Crystal, Space group, System, Functional, Remark, Result
RuRh2Ga3, P4/mmm, -, PET-MAD-S 1.6 (machine-learned potential), -, elastic constant C44 79.55 GPa; Poisson's ratio (Hill average) 0.306; longitudinal speed of sound in a polycrystal 5.274 km/s; transverse speed of sound in a polycrystal 2.790 km/s; elastic Debye temperature 390.1 K
Ca2GeS4, P21, "N substituting for S (N_S) (site 3 of 4), 1 in 16", r²SCAN, -, net spin moment of the cell 1 μB; largest spin moment on one atom 0.619 μB
BaCu2Al, P63/mmc, "(10-10) face, 3.7 Å film", optPBE-vdW, doubtful, work function 3.74 eV
ordered Cd0.75Zn0.25O, Pmn21, "Au substituting for Cd (Au_Cd) (site 1 of 2), 1 in 12", GAM, -, net spin moment of the cell 0.999 μB; largest spin moment on one atom 0.315 μB